First-principles data

We ran LDA on a neutral Al interstitial in Ga2Al3 (R-3m) (65-atom cell) and found that its density of states within about 0.4 eV of the Fermi energy is 0.366 states/eV per atom.